Computed values

We ran PBE0 on the Sc_Hf–Mg_Hf center in hafnium oxide (HfO2) (Pca2_1, No. 29) (remark: the host may rearrange around Mg_Hf(0)) and found that its E_bind (energy released on pairing) for Mg_Hf[0] + Sc_Hf[−1] -> (Mg_Hf–Sc_Hf)[−1] is 0.83 eV.